Computed values

| Compound | Case | Functional | Remark | Activation energy for diffusion Q<sub>d</sub> [eV] |
|---|---|---|---|---|
| excess chlorine atom in a-W<sub>2</sub>C | in one cell, at the highest saddle of the easiest endless path, with nearby atoms W 2.28, W 2.35, W 2.35, W 2.40, C 2.41, C 2.48, W 2.88 Å away, without zero-point energy | RPBE on rescaled r2SCAN geometries | not checked against measurements; a site's energy may be too low, if the glass itself settled; a most stable site has a host atom moved to another place, and a lower one may have been missed; for H in metallic glasses such barriers are mostly above the measured ones; a learned potential made the glass | 3.54 |